Fe2PdAl3 intermetallic (P-3m1)
functional: DFT (r2SCAN)
volume: 12.3 Å³/atom

Ca2CuO2F2 (I4/mmm)
functional: DFT (r2SCAN)
lowest optical phonon at the zone centre (negative if imaginary): -110.5 cm⁻¹

Ba2SrO3 (barium strontium oxide) (Cmcm), at 6 GPa
functional: TM
calculated smallest direct gap: 2.551 eV

CuAgGeS2Te (P1)
functional: DFT (PBEsol)
highest zone-centre vibration of the computed cell: 375.4 cm⁻¹
energy of mixing from Ag2GeS2Te and Cu2GeS2Te in the Imm2 structure: -1.700 meV/atom

antifluorite Rb2O (Fm-3m)
functional: DD-r2SCANH
calculated smallest direct gap: 4.455 eV

BeZn2Te3 (Imm2)
functional: AM05
calculated smallest direct gap: 1.826 eV

Mg3TaN3 (Cmcm), +2% biaxial strain in the (100) plane
functional: DFT-LDA
remark: doubtful: the gap is so narrow that the bands may be crossed or inverted
calculated smallest direct gap: 0.114 eV

W3MoC4 (tungsten molybdenum carbide) (Amm2)
functional: DFT (r2SCAN)
formation energy: -0.23 eV/atom

Rb2PdSeS (C2/m)
functional: DFT (r2SCAN)
static dielectric constant: 8.7

RhPt2Ga2 intermetallic (P-3m1)
functional: SevenNet-l3i5 (machine-learned potential)
formation energy: -0.57 eV/atom

AlGaSe5 (aluminum gallium selenide) (I-4)
functional: hybrid DFT (HSE06)
calculated band gap: 2.46 eV

NbMo4Pt2Cu intermetallic (P-4m2)
functional: hybrid DFT (HSE06)
lowest optical phonon at the zone centre (negative if imaginary): 81.67 cm⁻¹

CaCd2ZnTe4 (calcium cadmium zinc telluride) (I-4)
functional: MS-B86bl
volume: 36.2 Å³/atom

CdB2GeO6 (R-3)
functional: DFT (PBEsol)
shear modulus (Hill average): 71.40 GPa
Young's modulus (Hill average): 186.3 GPa
elastic constant C11: 352.2 GPa
elastic constant C12: 128.7 GPa
elastic constant C13: 98.84 GPa

TaIr4Al5 intermetallic (P4/mmm)
functional: OFR2
density of states within about 0.2 eV of the Fermi level: 0.237 states/eV per atom

Zr3NbGa2C2 (zirconium niobium gallium carbide) (P3m1), on the lattice of Zr3NbAl2C2
functional: hybrid DFT (HSE06)
calculated band gap: 0.00 eV